{"formula": "α-cristobalite SiO2(101) with 2.4 OSiMe3 and 2.4 OH per nm²", "case": "C atom (in C4F6; bonded to 2 F and C) of reacted hexafluorobutadiene (turned into C5H3F6 (with CH3 from the slab, on Si)), coverage 0.61 per nm²", "xc": "HSE06 ΔSCF on r²SCAN+rVV10 geometries", "remark": "its lab check passed, but had no case like this; one of several forms of this termination; other products may be lower", "C 1s XPS binding energy referred to the vacuum level of the surface before adsorption and calibrated to a single measured peak [eV]": 294.61}
{"formula": "hydroxylated m-HfO2(-111) with terminal and bridging OH coverages of 2.3 and 2.3 nm⁻²", "case": "C atom (bonded to 2 H and 2 C) of intact adsorbed (2,4-dimethylpentadienyl)(ethylcyclopentadienyl)ruthenium, at a coverage of 0.76/nm²", "xc": "HSE06 ΔSCF on r²SCAN+rVV10 geometries", "remark": "its lab check passed, but had no case like this", "C 1s XPS binding energy referred to the vacuum level of the surface before adsorption and calibrated to a single measured peak [eV]": 290.17}